{"formula": "orthorhombic Fe₃GeO₆", "sg": "Ima2", "xc": "r2SCAN+U", "D_calc [g/cm3]": 5.15, "decomposition energy (negative if stable) [meV/atom]": 52, "DOS at the Fermi level [per eV per atom]": 0.08}
{"formula": "tetragonal Rb₃MnH₅", "sg": "I4/mcm", "xc": "r²SCAN", "maximum spin polarization of the current over all directions [%]": 0.0, "max. AM spin splitting [eV]": 0.00, "mean altermagnetic spin-splitting energy ⟨ΔE⟩ [eV]": 0.000}
{"formula": "monoclinic RbCrCl₃", "sg": "C2/c", "xc": "r2SCAN+rVV10", "maximum on-site magnetic moment [μ_B]": 3.37, "magnetization [T]": 0.00, "energy of the lowest non-ferromagnetic order relative to the ferromagnetic state [meV per magnetic atom]": -53}
{"formula": "tetragonal Sr₂LuNbO₆", "sg": "I4/m", "xc": "G₀W₀@r2SCAN", "minimum direct gap from r²SCAN-based G₀W₀ [eV]": 5.23, "Eg,dir − Eg (G0W0 on r2SCAN) [eV]": 0.00}
{"formula": "(N4H4)(Cl2)2", "sg": "P-1", "xc": "r2SCAN+rVV10", "cell volume per atom [Å³/atom]": 14.5}
{"formula": "tetragonal V₅Ge₂Si", "sg": "I4/mcm", "case": "spin polarization neglected", "xc": "r²SCAN", "formation energy from the elements [eV atom⁻¹]": -0.51}
{"formula": "(NH4)2HPO4", "sg": "P21/c", "xc": "r2SCAN+rVV10", "magnetic moment [μ_B/atom]": 0.00}
{"formula": "CsBr2F", "sg": "P-6m2", "xc": "r2SCAN+rVV10", "magnetic moment [μ_B/atom]": 0.00}